Relaxed structures from a DFT study of an ordered monolayer of the carboxylic acid C11H5F17O2 (R-COOH → RCOO* + ½ H2, R = 1H,1H,2H,2H-perfluorodecyl) on bare Pd(111)

They can include metastable forms, forms that only their symmetry keeps from distorting, and reference structures, such as a clean host or a free molecule. Many lattices were held, and may come from another functional. Learned potentials proposed many of the starting structures, and made any amorphous part.

A slab (11 C, 17 F, 4 H, 2 O and 16 Pd atoms), relaxed in rev-vdW-DF2 with the first 8 atoms held:
50
Lattice="-5.5019 0 0 0 -4.7647 0 0 0 42" pbc="T T F"
Pd -2.751 -3.176 1
Pd 0 -3.176 1
Pd -4.126 -0.794 1
Pd -1.375 -0.794 1
Pd -4.126 -3.97 3.246
Pd -1.375 -3.97 3.246
Pd -2.751 -1.588 3.246
Pd 0 -1.588 3.246
Pd -4.124 -2.415 5.544
Pd -1.373 -2.405 5.487
Pd -5.496 -0.011 5.488
Pd -2.753 -0.011 5.488
Pd -4.123 -0.804 7.743
Pd -1.373 -0.824 7.7
Pd -5.493 -3.187 7.806
Pd -2.752 -3.187 7.807
O -0.23 -3.354 9.885
O -2.515 -3.328 9.885
C -1.372 -3.467 10.439
H -4.912 -4.714 11.944
C -1.41 -3.838 11.908
H -2.005 -0.001 11.976
H -1.988 -3.067 12.444
C -0.031 -4.028 12.543
H -4.998 -3.07 12.615
F -0.709 -1.141 13.818
C -0.205 -4.615 13.93
F -3.563 -0.819 14.176
F -1.122 -3.883 14.648
F -3.818 -3.451 14.728
C -4.406 -4.684 14.781
F -5.462 -1.373 16.347
C -4.623 -0.299 16.295
F -2.741 -1.736 16.542
F -5.221 -4.002 16.905
F -2.471 -4.341 16.967
C -3.318 -0.634 17.096
C -3.545 -0.903 18.632
F -4.456 -1.91 18.759
F -1.767 -2.469 18.892
F -4.047 -4.538 19.205
F -1.314 -0.328 19.254
C -2.248 -1.308 19.418
C -2.457 -1.525 20.958
F -3.382 -2.507 21.144
F -0.638 -3.076 21.243
F -2.908 -0.373 21.53
C -1.173 -1.945 21.745
F -0.246 -0.965 21.714
F -1.523 -2.167 23.034

A slab (11 C, 17 F, 4 H, 2 O and 16 Pd atoms), relaxed in rev-vdW-DF2 with the first 8 atoms held:
50
Lattice="2.7509 4.7647 0 -2.7509 4.7647 0 0 0 42" pbc="T T F"
Pd 0 1.589 1
Pd -1.375 3.971 1
Pd 1.376 3.971 1
Pd 0 6.354 1
Pd 0 3.177 3.246
Pd -1.375 5.559 3.246
Pd 1.376 5.559 3.246
Pd 0 7.942 3.246
Pd 1.37 2.382 5.502
Pd 0.012 4.774 5.542
Pd 2.741 4.762 5.491
Pd 1.361 7.145 5.496
Pd -0.026 1.586 7.735
Pd -1.399 3.969 7.724
Pd 1.34 3.97 7.814
Pd -0.031 6.342 7.824
O 1.661 3.888 9.881
O -0.015 6.637 9.919
C -0.406 7.732 10.443
H -1.623 3.441 11.802
C 0.038 8.021 11.863
H 2.309 4.186 12.194
H 0.176 5.928 12.482
C -0.24 6.88 12.847
H -1.324 6.751 12.998
F -0.971 2.403 14.071
C 0.397 7.212 14.186
F 0.073 8.502 14.547
F 0.384 4.991 14.987
C -0.025 6.25 15.34
F -1.391 6.259 15.404
F -0.866 1.678 16.732
C 0.53 6.595 16.762
F 0.218 7.895 17.038
F -0.01 4.406 17.584
C -0.03 5.722 17.938
F -1.322 6.096 18.165
F 1.802 4.957 19.274
C 0.808 5.891 19.271
F 1.371 7.131 19.291
F -0.8 4.601 20.463
C -0.045 5.732 20.576
F -0.872 6.812 20.689
F -1.009 1.853 21.91
F 1.436 4.419 21.904
C 0.803 5.624 21.888
F -1.067 4.867 23.196
C -0.026 5.731 23.212
F -0.495 6.982 23.397
F 0.783 5.418 24.249

A slab (11 C, 17 F, 4 H, 2 O and 16 Pd atoms), relaxed in rev-vdW-DF2 with the first 8 atoms held:
50
Lattice="-5.5019 0 0 0 -4.7647 0 0 0 42" pbc="T T F"
Pd -2.751 -3.176 1
Pd 0 -3.176 1
Pd -4.126 -0.794 1
Pd -1.375 -0.794 1
Pd -4.126 -3.97 3.246
Pd -1.375 -3.97 3.246
Pd -2.751 -1.588 3.246
Pd 0 -1.588 3.246
Pd -4.119 -2.387 5.545
Pd -1.389 -2.411 5.492
Pd -2.763 -0.01 5.489
Pd -0.004 -0.019 5.479
Pd -0.045 -3.205 7.739
Pd -1.404 -0.829 7.707
Pd -2.779 -3.209 7.831
Pd -4.18 -0.826 7.785
O -2.573 -3.657 9.91
O -4.122 -0.57 9.855
C -3.182 -4.662 10.407
H -2.255 -1.407 11.485
C -2.745 -0.449 11.745
H -0.961 -3.967 11.972
H -3.65 -0.714 12.311
C -1.804 -4.339 12.576
H -2.335 -3.473 12.998
F -0.433 -1.41 13.206
C -1.261 -0.416 13.717
F -4.832 -3.893 14.164
F -2.307 -1.051 14.355
C -0.447 -4.396 14.792
F -1.232 -3.361 15.21
F -4.693 -1.458 15.633
C -5.497 -0.441 16.059
F -3.59 -3.87 16.571
F -1.112 -0.95 16.652
C -4.715 -4.382 17.147
F -0.024 -3.368 17.566
F -3.469 -1.455 18.006
C -4.29 -0.446 18.416
F -2.393 -3.875 18.968
F -5.415 -0.965 18.985
C -3.529 -4.39 19.52
F -4.341 -3.377 19.941
F -2.283 -1.459 20.402
C -3.117 -0.45 20.787
F -1.231 -3.859 21.442
F -4.237 -0.974 21.365
C -2.365 -4.422 21.909
F -3.153 -3.466 22.443
F -2.035 -0.535 22.885

A slab (11 C, 17 F, 4 H, 2 O and 20 Pd atoms), relaxed in rev-vdW-DF2 with the first 10 atoms held:
54
Lattice="-6.8773 2.3824 0 0 -4.7647 0 0 0 42" pbc="T T F"
Pd -2.751 -3.176 1
Pd 0 -3.176 1
Pd -4.126 -0.794 1
Pd -1.375 -0.794 1
Pd -5.502 1.589 1
Pd -1.375 -3.97 3.246
Pd -5.502 -1.588 3.246
Pd -2.751 -1.588 3.246
Pd 0 -1.588 3.246
Pd -4.126 0.795 3.246
Pd -4.106 -2.408 5.504
Pd -1.38 -2.371 5.545
Pd -5.498 -0.019 5.474
Pd -2.74 -0.004 5.5
Pd -6.876 2.372 5.49
Pd -6.849 -0.82 7.741
Pd -4.139 -0.818 7.731
Pd -5.497 1.564 7.74
Pd -2.757 -3.199 7.825
Pd -1.357 -0.824 7.813
O -2.771 -3.491 9.907
O -1.429 -0.578 9.887
C -2.179 0.283 10.456
H -4.05 -1.357 11.463
H -4.617 0.315 11.76
C -2.453 0.068 11.928
C -3.897 -0.453 12.079
H -1.731 -0.661 12.322
H -2.34 -3.744 12.467
F -5.861 -2.43 13.172
F -6.482 -0.312 13.3
C -4.159 -0.816 13.526
C -5.632 -1.248 13.832
F -3.336 -1.862 13.898
F -3.846 0.245 14.344
F -0.775 -0.698 15.087
F -1.422 -3.346 15.184
C -5.963 -1.421 15.359
C -0.55 -4.263 15.694
F -5.095 -2.337 15.874
F -5.755 -0.221 15.971
F -2.687 -1.099 16.882
C -0.835 -4.393 17.237
F -3.132 1.032 17.288
C -2.311 -0.009 17.609
F -0.562 -3.194 17.818
F -0.007 -0.576 17.765
F -4.764 -1.072 18.748
C -2.515 -0.343 19.133
F -2.027 -1.588 19.381
C -4.011 -0.329 19.59
F -4.503 0.927 19.627
F -1.837 0.547 19.913
F -4.091 -0.858 20.83

A slab (11 C, 17 F, 4 H, 2 O and 20 Pd atoms), relaxed in rev-vdW-DF2 with the first 10 atoms held:
54
Lattice="-6.8773 2.3824 0 0 -4.7647 0 0 0 42" pbc="T T F"
Pd -2.751 -3.176 1
Pd 0 -3.176 1
Pd -4.126 -0.794 1
Pd -1.375 -0.794 1
Pd -5.502 1.589 1
Pd -1.375 -3.97 3.246
Pd -5.502 -1.588 3.246
Pd -2.751 -1.588 3.246
Pd 0 -1.588 3.246
Pd -4.126 0.795 3.246
Pd -4.12 -2.37 5.545
Pd -1.388 -2.402 5.498
Pd -5.497 -0.007 5.504
Pd -2.76 -0.003 5.498
Pd -6.877 2.37 5.475
Pd -0.017 -3.181 7.749
Pd -1.371 -0.804 7.722
Pd -2.766 -3.176 7.805
Pd -4.156 -0.791 7.835
Pd -5.542 1.592 7.758
O -2.664 -3.487 9.868
O -3.969 -0.596 9.923
C -3.192 0.268 10.448
H -0.7 -0.298 11.647
H -1.13 -3.341 11.782
C -2.841 0.085 11.913
H -3.086 -0.946 12.207
C -1.362 0.418 12.163
H -3.487 0.761 12.5
F -5.627 -2.529 13.422
F -6.198 -0.393 13.413
C -1.058 -4.384 13.645
C -6.463 -1.603 13.998
F -1.289 -0.883 14.148
F -1.904 -3.529 14.315
F -3.801 -1.952 15.31
F -4.471 0.157 15.407
C -6.153 -1.512 15.534
C -4.683 -1.096 15.903
F -0.106 -2.968 16.089
F -6.428 2.035 16.081
F -2.497 0.336 17.13
C -4.393 -1.099 17.449
F -2.114 -1.806 17.519
C -2.913 -0.749 17.841
F -4.66 -2.345 17.928
F -5.222 -0.202 18.06
F -0.433 -4.607 19.035
C -2.73 -0.433 19.369
F -3.154 0.837 19.609
F -0.837 -1.819 19.914
C -1.249 -0.535 19.862
F -3.479 -1.29 20.121
F -1.164 -0.006 21.103

A slab (11 C, 17 F, 4 H, 2 O and 20 Pd atoms), relaxed in rev-vdW-DF2 with the first 10 atoms held:
54
Lattice="-6.8773 2.3824 0 0 -4.7647 0 0 0 42" pbc="T T F"
Pd -2.751 -3.176 1
Pd 0 -3.176 1
Pd -4.126 -0.794 1
Pd -1.375 -0.794 1
Pd -5.502 1.589 1
Pd -1.375 -3.97 3.246
Pd -5.502 -1.588 3.246
Pd -2.751 -1.588 3.246
Pd 0 -1.588 3.246
Pd -4.126 0.795 3.246
Pd -0.01 -4.758 5.536
Pd -4.124 -2.405 5.474
Pd -1.371 -2.388 5.505
Pd -5.503 -0.017 5.483
Pd -2.733 -0.028 5.516
Pd -2.776 -3.202 7.747
Pd -4.14 -0.821 7.743
Pd -5.485 1.557 7.727
Pd -0.003 -3.221 7.798
Pd -1.404 -0.828 7.837
O -1.242 -1.032 9.929
O -6.811 -0.52 9.858
C -0.516 -1.935 10.457
H -5.164 -0.256 11.601
C -0.301 -1.88 11.958
H -5.211 1.428 12.189
C -5.676 0.436 12.288
H -0.825 -2.752 12.389
H -0.763 -0.971 12.365
F -3.291 -0.993 13.378
C -5.458 -0.076 13.694
F -5.923 -1.381 13.783
F -3.438 1.159 13.857
C -3.965 -0.071 14.143
F -6.172 0.666 14.61
F -1.41 0.153 15.439
F -2.005 -1.981 15.541
C -3.736 -0.366 15.669
F -4.543 -1.399 16.038
C -2.254 -0.738 16.04
F -4.105 0.743 16.371
F -0.23 -2.395 17.405
F -6.512 2.119 17.482
C -1.968 -0.755 17.586
C -0.507 -1.189 17.976
F -2.179 0.492 18.094
F -2.858 -1.616 18.158
F -5.306 -0.482 19.313
C -0.26 -1.315 19.519
F -4.794 1.632 19.579
C -5.675 0.668 19.914
F -1.095 -2.262 20.031
F -0.53 -0.123 20.125
F -5.633 0.491 21.254

A slab (20 Pd atoms), relaxed in rev-vdW-DF2 with the first 10 atoms held:
20
Lattice="-6.8773 2.3824 0 0 -4.7647 0 0 0 42" pbc="T T F"
Pd -2.751 -3.176 1
Pd 0 -3.176 1
Pd -4.126 -0.794 1
Pd -1.375 -0.794 1
Pd -5.502 1.589 1
Pd -1.375 -3.97 3.246
Pd -5.502 -1.588 3.246
Pd -2.751 -1.588 3.246
Pd 0 -1.588 3.246
Pd -4.126 0.795 3.246
Pd -4.118 -2.396 5.501
Pd -1.367 -2.396 5.502
Pd -5.493 -0.013 5.502
Pd -2.742 -0.013 5.501
Pd -6.868 2.369 5.502
Pd -2.739 -3.203 7.777
Pd -6.865 -0.82 7.777
Pd -4.114 -0.82 7.777
Pd -1.363 -0.82 7.777
Pd -5.49 1.562 7.777

A slab (11 C, 17 F, 4 H, 2 O and 24 Pd atoms), relaxed in rev-vdW-DF2 with the first 12 atoms held:
58
Lattice="-1.3755 7.1471 0 -5.5019 0 0 0 0 42" pbc="T T F"
Pd -5.502 1.589 1
Pd -2.751 1.589 1
Pd -4.126 3.971 1
Pd -1.375 3.971 1
Pd -5.502 6.354 1
Pd -2.751 6.354 1
Pd -4.126 0.795 3.246
Pd -1.375 0.795 3.246
Pd -5.502 3.177 3.246
Pd -2.751 3.177 3.246
Pd -4.126 5.559 3.246
Pd -1.375 5.559 3.246
Pd -0.011 0.027 5.533
Pd -4.137 2.375 5.492
Pd -1.382 2.386 5.507
Pd -5.513 4.773 5.491
Pd -2.74 4.765 5.504
Pd -4.132 7.141 5.485
Pd -2.772 1.57 7.741
Pd -4.139 3.976 7.711
Pd -5.518 1.555 7.832
Pd -1.41 3.966 7.793
Pd -5.513 6.34 7.765
Pd -2.786 6.341 7.771
O -5.365 1.975 9.896
O -1.136 3.875 9.871
C -5.818 3.054 10.405
H -3.641 4.168 10.358
F -3.068 6.43 10.881
F -5.246 6.289 11.289
C -3.93 4.28 11.42
C -5.223 3.479 11.733
C -4.017 5.781 11.652
H -3.079 3.893 11.999
H -4.98 2.59 12.327
H -5.95 4.093 12.281
F -2.021 1.349 12.609
C -3.724 6.177 13.135
F -2.412 5.86 13.375
C -2.616 0.522 13.527
F -3.966 0.722 13.486
F -4.509 5.404 13.956
F -1.276 3.134 14.539
F -3.461 2.92 14.869
C -2.106 0.94 14.956
F -0.788 0.617 15.077
C -2.233 2.474 15.262
F -2.832 0.254 15.888
F -2.425 5.112 16.207
F -5.842 4.498 16.681
C -2.043 2.829 16.784
C -1.652 4.328 17.014
F -1.064 2.044 17.321
F -3.217 2.571 17.433
C -1.837 4.843 18.477
F -1.295 6.079 18.569
F -3.144 4.923 18.806
F -1.209 4.025 19.351

A slab (11 C, 17 F, 4 H, 2 O and 24 Pd atoms), relaxed in rev-vdW-DF2 with the first 12 atoms held:
58
Lattice="-8.2528 0 0 0 -4.7647 0 0 0 42" pbc="T T F"
Pd -5.502 -3.176 1
Pd -2.751 -3.176 1
Pd 0 -3.176 1
Pd -6.877 -0.794 1
Pd -4.126 -0.794 1
Pd -1.375 -0.794 1
Pd -6.877 -3.97 3.246
Pd -4.126 -3.97 3.246
Pd -1.375 -3.97 3.246
Pd -5.502 -1.588 3.246
Pd -2.751 -1.588 3.246
Pd 0 -1.588 3.246
Pd -2.739 -4.757 5.535
Pd -6.876 -2.401 5.483
Pd -4.118 -2.398 5.49
Pd -1.376 -2.392 5.507
Pd -5.501 -0.017 5.478
Pd -0.009 -0.027 5.517
Pd -4.146 -0.826 7.727
Pd -8.217 -3.204 7.753
Pd -5.5 -3.206 7.752
Pd -2.749 -3.228 7.815
Pd -6.85 -0.82 7.763
Pd -1.337 -0.834 7.804
O -2.898 -2.821 9.876
O -1.567 -0.962 9.868
C -2.389 -1.776 10.408
H -4.605 -0.387 10.952
H -4.94 -2.053 11.509
C -4.38 -1.133 11.736
C -2.866 -1.425 11.799
H -2.31 -0.544 12.147
F -6.761 -4.204 12.242
H -2.674 -2.266 12.482
F -7.005 -1.554 12.847
C -4.847 -0.576 13.064
C -6.394 -0.376 13.176
F -4.256 -4.104 13.284
F -0.627 -3.579 13.836
F -4.444 -1.397 14.089
F -0.807 -0.931 14.452
C -6.899 -4.687 14.595
C -0.202 -4.508 14.744
F -6.296 -3.501 14.89
F -2.616 -2.921 15.483
F -6.509 -0.853 15.511
F -2.831 -0.28 16.076
C -0.65 -4.065 16.194
C -2.201 -3.872 16.368
F -0.038 -2.883 16.49
F -4.714 -2.413 17.09
F -0.236 -0.241 17.087
C -2.649 -3.435 17.807
F -4.827 -4.464 17.866
C -4.198 -3.275 17.99
F -2.077 -2.236 18.109
F -2.236 -4.358 18.721
F -4.427 -2.794 19.234

A slab (24 Pd atoms), relaxed in rev-vdW-DF2 with the first 12 atoms held:
24
Lattice="-8.2528 0 0 0 -4.7647 0 0 0 42" pbc="T T F"
Pd -5.502 -3.176 1
Pd -2.751 -3.176 1
Pd 0 -3.176 1
Pd -6.877 -0.794 1
Pd -4.126 -0.794 1
Pd -1.375 -0.794 1
Pd -6.877 -3.97 3.246
Pd -4.126 -3.97 3.246
Pd -1.375 -3.97 3.246
Pd -5.502 -1.588 3.246
Pd -2.751 -1.588 3.246
Pd 0 -1.588 3.246
Pd -6.876 -2.396 5.502
Pd -4.125 -2.394 5.501
Pd -1.377 -2.393 5.503
Pd -5.501 -0.014 5.502
Pd -2.751 -0.011 5.502
Pd -0.001 -0.012 5.502
Pd -8.251 -3.196 7.776
Pd -5.502 -3.194 7.776
Pd -2.751 -3.196 7.778
Pd -6.876 -0.814 7.776
Pd -4.128 -0.813 7.778
Pd -1.374 -0.812 7.78

A slab (11 C, 17 F, 4 H, 2 O and 24 Pd atoms), relaxed in rev-vdW-DF2 with the first 12 atoms held:
58
Lattice="-1.3755 7.1471 0 -5.5019 0 0 0 0 42" pbc="T T F"
Pd -5.502 1.589 1
Pd -2.751 1.589 1
Pd -4.126 3.971 1
Pd -1.375 3.971 1
Pd -5.502 6.354 1
Pd -2.751 6.354 1
Pd -4.126 0.795 3.246
Pd -1.375 0.795 3.246
Pd -5.502 3.177 3.246
Pd -2.751 3.177 3.246
Pd -4.126 5.559 3.246
Pd -1.375 5.559 3.246
Pd -5.502 0.009 5.538
Pd -4.126 2.365 5.491
Pd -1.38 2.356 5.534
Pd -5.504 4.76 5.47
Pd -2.743 4.76 5.475
Pd -4.124 7.133 5.505
Pd -4.105 3.945 7.705
Pd -1.36 3.942 7.746
Pd -5.477 1.529 7.847
Pd -2.723 1.517 7.792
Pd -5.486 6.279 7.766
Pd -2.733 6.282 7.772
O -2.979 1.556 9.875
O -5.184 2.135 9.865
H -2.056 3.752 10.233
C -3.993 2.185 10.33
F -1.159 5.829 11.037
F -3.381 5.963 11.011
C -2.361 3.819 11.297
C -3.73 3.131 11.495
H -4.553 3.86 11.533
C -2.316 5.304 11.594
H -1.561 3.315 11.862
H -3.75 2.557 12.435
F -0.348 0.802 12.61
C -2.281 5.663 13.108
F -2.421 0.331 13.258
C -1.102 0.034 13.457
F -1.078 5.221 13.592
F -3.278 4.966 13.745
F -5.384 2.643 14.634
F -2.082 2.405 14.8
C -0.713 0.428 14.925
F -4.902 0.117 15.133
C -0.881 1.952 15.265
F -2.87 6.851 15.782
F -1.266 4.547 16.326
C -0.81 2.252 16.808
F -4.685 3.997 16.881
C -6.003 3.752 17.131
F -5.337 1.485 17.378
F -2.012 1.92 17.364
C -6.291 4.179 18.607
F -5.816 5.431 18.793
F -2.115 4.182 18.862
F -5.675 3.343 19.472
